Calculated properties

bare Si(100), with buckled dimers (p(2×2)), reaction ZrCl4 → ZrCl3* + Cl* (dissociative adsorption), 1.18 nm² cell | r2SCAN+rVV10 (remark: the saddle covers only a later part of the step; so low a frequency is only rough) | lower limit of the transition-state imaginary vibrational frequency: 40 cm⁻¹
α-cristobalite SiO2(101) with 4.9 single Si-OH groups per nm², reaction O-Hf(NEtMe)3* + H2O2 → O-Hf(NEtMe)2(OOH)* + HNEtMe (co-reactant's ligand exchange; following O-H* + Hf(NEtMe)4 → O-Hf(NEtMe)3* + HNEtMe; the grafted Hf is bonded to one O and one OH of the surface), 1.63 nm² cell | r2SCAN+rVV10 | lower limit of the transition-state imaginary frequency: 317 cm⁻¹